Simulation summary

- polar orthorhombic HfO2 in Pca21, (Zr_Hf–V_O) defect complex, charge +1, spin 1/2, on the O site with 3 Hf at a mean 2.10 Å, about C1 symmetry, nucleus: Zr with 6 O at 2.11 to 2.21 Å, part of the defect and with the most spin: PBEsol on HSE06 geometries (remark: the electron may be partly the host's own) quadrupolar coupling constant of ⁹¹Zr -56.7 MHz, net unpaired spin inside the atomic Voronoi polyhedron 0.263 electrons
- alpha-quartz SiO2 in P3221, (Ga_Si–Ga_Si) defect complex, lowest-energy configuration for each charge state: r2SCAN meta-GGA (remark: not checked against measurements) E(0/1−) - E_VBM 0.44 eV, d(ET − EV)/dp, 0/-1 level -17 meV/GPa, pressure coefficient of the (0/-1) transition level relative to the conduction band, as depth below the CBM 111 meV/GPa